bare TiN(100) vs. amorphous SiO2 (4.1 OH nm⁻²), initial uptake of tricarbonyl(trimethylenemethane)ruthenium after the inhibitor 1-hexyne (100 Pa; a layer with a one-molecule gap in each cell wherever it stays), precursor partial pressure 10 Pa | transition-state theory on rev-vdW-DF2//r²SCAN+rVV10 (no better than guessing on published processes) (remark: this method missed its lab check on sticking probabilities; first steps on ideal surfaces, not a film's selectivity; one patch of a glass that a learned potential made; the limits are for a further step that takes 1 s or no time; the reference surface relaxed to a lower form; the slab has a lower form; this approach missed its lab check on selectivity; uptake on TiN(100) is rough) | lower-bound estimate of the decadic logarithm of the uptake-rate ratio of TiN(100) to SiO2 at 150 °C: 2.6 | lower-bound estimate of the decadic logarithm of the uptake-rate ratio of TiN(100) to SiO2 at 250 °C: -12.1 | lower-bound estimate of the decadic logarithm of the uptake-rate ratio of TiN(100) to SiO2 at 350 °C: -2.2 | log10 of the TiN(100)/SiO2 uptake rate ratio, upper limit, at 150 °C: 7.3 | log10 of the TiN(100)/SiO2 uptake rate ratio, upper limit, at 250 °C: 3.3 | log10 of the TiN(100)/SiO2 uptake rate ratio, upper limit, at 350 °C: 8.5